First-principles data

r²SCAN-D4/SMD//B3LYP-D4 gives cleavage of SiH2(SiH3)-H at the Si-H bond by OH⁻ in the presence of N(CH3)4⁺ in aqueous solution, as a model of silicon (3 additional explicit water molecules, 1 M preassociated etchant, associative pathway) (remark: this method missed its lab check) an effective activation Gibbs energy at 25 °C (maximum rise above the lowest preceding minimum, reactants included) of 53.8 kJ/mol and a log10 of the Eyring rate constant per bond (s⁻¹) at 25 °C and 1 M preassociated etchant of 3.4. r²SCAN+rVV10 predicts that the ligand transfer F* + SiCl4 → Cl* + SiFCl3, which hands Cl to a top Ga atom (originally bonded to 3 N and 3 F) on GaN(0001) with F:Ga(top) = 3:4 (surface area of 1.40 nm² per cell) (remark: other bonds change too; the polar slab has an unscreened field) has a r(Cl–Ga) for the newly formed bond, product of 2.34 angstrom. HSE06-D3//r²SCAN+rVV10 gives Mo(CO)6/chlorinated m-HfO2(-111) with 2.3 terminal + 6.9 bridging Cl nm⁻² (molecular adsorption, coverage 0.76 nm⁻²) (remark: not checked against measurements) an E_slab+ads − E_slab − E_ads,free of -0.61 eV. rev-vdW-DF2 gives the band of the symmetric Si-C stretch of CH3 bonded to Si (one mode per cell) at the reacting site after the step Hf-O-H* + SiMe3(NMe2) → Hf-O-SiMe3* + HNMe2 (earlier: HfCl4 binds at O-H and loses Cl as HCl, then H2O replaces the grafted group's Cl with OH, releasing HCl (three times)) on OH-terminated α-cristobalite SiO2(101) with 4.9 single Si-OH groups per nm² (in-plane cell area of 1.6 nm²) (remark: another conformer than in r2SCAN+rVV10; the product may have lower forms) an average bond length for the stretching mode of 1.874 angstrom. rev-vdW-DF2 with spin-orbit coupling predicts that a bilayer of SnSSe (Se-Sn-S from the bottom) on SnSSe (S-Sn-Se from the bottom) in AbC AcB stacking (stacking notation starts at the bottom, capitals mark anions) (remark: not checked against measurements) has a V_top − V_bottom (mean electrostatic potential at each layer's atoms) of 15.3 mV. r²SCAN+rVV10 gives the etch step (*Ge)2GeBr2 + Br(g) → (*Ge)GeBr3 + *Ge• (Br• breaking the Ge-Ge back bond; once the site has reacted with 1 HBr) on Ge(100)-(2×1) passivated with one H per dimer atom (two per dimer) (surface area of 1.28 nm² per cell) (remark: the path was followed in a higher electronic state) a r(Ge–Br) for the newly formed bond, product of 2.34 angstrom. rev-vdW-DF2 predicts that the dissociation of adsorbed Mo(CH2CHCHCH2)3 into adsorbed Mo(CH2CHCHCH2)2(CH2CHCCH2) and H on NH-precovered Mo(110) (9.1 NH per nm²) (in-plane cell area 1.75 nm²) (remark: the layer has a lower arrangement that the search missed) has a transition-state C–H bond length for the bond being broken of 1.55 angstrom, a magnitude of the TS imaginary frequency with the slab atoms held fixed of 1113 cm-1, a q_ads(TS), net Bader charge of -1.28 e and a change in forward activation energy on including zero-point energy of -0.17 eV. RPBE ΔSCF on r²SCAN+rVV10 geometries gives a surface Ti atom (bonded to 5 N, and to Si of the adsorbate; level with the adsorbate-free surface's top heavy atom) beside reacted SiMe2Cl2 (split into C2H6ClSi (on Ti) and Cl (on Ti)) on bare (100) face of TiN (0.86 nm⁻² coverage) (remark: its lab check passed, but had no case like this; its calibration, in a metal, may not carry over; other products may be lower) a BE(Ti 2p3/2) relative to the Fermi edge with single-line experimental calibration of 454.74 eV. rev-vdW-DF2 gives a 4-atom W cluster adsorbed on Si(111) whose top Si atoms each carry one CH3 (most stable structure located, not reacted with the substrate) (remark: the same calculation in r2SCAN+rVV10 missed its lab check; the intact adatom is only metastable; rests on an intact structure that is metastable against reacting with the surface) an E_b/n relative to isolated adatoms (positive = attractive) of 4.04 eV. DLPNO-CCSD(T)/CBS//B3LYP-D4 plus ωB97M-V/SMD solvation with no outer waters gives the formation of [CuBr2]⁻ from [CuBr(H2O)3] and Br⁻ in aqueous solution with release of 3 H2O (remark: the same calculation in ωB97M-V/SMD missed its lab check; the method's mean absolute error on like measurements is 9.5 log units) a log K for binding at 25 °C of 15.9. r2SCAN meta-GGA predicts that an O atom (bonded to 2 In, 1 Ga and 1 Zn; to 2 In and 1 Ga without the defect; 3.61 Å from the defect) at an O vacancy holding one H (charge -1; as H on metal; the missing O was bonded to 3 In and 1 Zn; nearest metals In at 1.8 Å, In at 2.2 Å, Zn at 2.2 Å, In at 2.3 Å and Zn at 3.7 Å) in a-InGaZnO (In:Ga:Zn = 2:1:2) (remark: not checked against measurements; a learned potential made the glass; it may ionize in a larger cell; metals trap two of the electrons, and in HSE06 such forms are almost never as stable as charge +1; without the cell's charged background, about 0.2 eV higher per unit of positive charge; with the core hole its sign may differ) has an initial-state O 1s binding energy relative to the average for oxygen in the defect-free film of -0.09 eV and an O 1s binding energy shift in the initial-state approximation, relative to the same atom without the defect of -0.16 eV. TASK on r²SCAN geometries predicts that heavily doped InGaZnO4 (R3m) in which 1.4×10²¹ phosphorus atoms per cm³ replace 11.1% of the gallium atoms (crystal with separate Ga and Zn layers, neutral dopants in a periodic supercell, undoped r2SCAN lattice parameters, C_s site symmetry, without SOC) (remark: the same calculation in HSE06 missed its lab check; another form is close in energy, and other methods may prefer it) has a Fermi level relative to the valence band maximum of 4.313 eV, an energy upshift ΔE of the fundamental absorption edge of 1.647 eV, an optical effective mass of the conduction electrons of 0.636 m₀ and a Drude plasma frequency of 2.43 eV. r2SCAN meta-GGA predicts that InAs in F-43m (shear plane (001), shear direction [100], remaining stresses zero) (remark: past the peak, where the crystal may have given way) has a volume strain ε_V under 31.5% applied shear strain of -9.7 %. RPBE//rev-vdW-DF2 predicts that CHNH2 on the (101) face of Al/Cu-terminated θ-CuAl2 (remark: the same calculation in rev-vdW-DF2 missed its lab check) has a ΔE_form with CH4, NH3 and H2 gases as the energy reference of 2.05 eV. r2SCAN meta-GGA gives In on Hf's site near the interface of amorphous HfO2 on amorphous In3GaZn2O8 (2.1 Å into the amorphous HfO2 from interface 2, at a site bonded to 7 O, Fermi level at the VBM of amorphous In3GaZn2O8, against tetragonal In and hcp Hf) (remark: one site in one model; not checked against measurements) a formation energy of the defect with charge q = +1 of 7.28 eV, a formation energy of the defect with charge q = 0 of 7.79 eV and a formation energy of the defect with charge q = -1 of 7.87 eV. r²SCAN+rVV10//rev-vdW-DF2 predicts that SiF2I* → SiFI* + F* on the Si-terminated Mo5Si3(110) surface (remark: not checked against measurements) has a ΔE of reaction with adsorbates at infinite separation of 0.06 eV.